Computed values

ordered Ga0.5Al0.5BP2 [Amm2], with the lattice vectors of GaAlB2As4 / PBEsol / theoretical smallest direct gap: 0.897 eV
Se2Te [C2] / LDA (remark: doubtful: it relaxed to a cell whose proportions differ from the given one's by over 8%) / theoretical band gap: 0.18 eV